compound, case, functional, remark, quadrupole coupling C_Q of ⁷¹Ga [MHz], field-gradient asymmetry η
InGaZnO4 with an amorphous structure, "Ga atom (bonded to 4 O; 3.93 Å from the defect) at an O vacancy (charge 0; the missing O was bonded to 2 In and 1 Ga; nearest metals In at 1.9 Å, In at 1.9 Å, Ga at 3.0 Å, In at 3.1 Å and Ga at 3.5 Å)", DFT-r2SCAN, such values missed their lab check; a learned potential made the glass, -9.7, 0.87